According to r²SCAN, Na_Ti in rutile titanium dioxide (P42/mnm, tetragonal) has a Bader charge of the Na atom in charge state -1 of 0.87 e.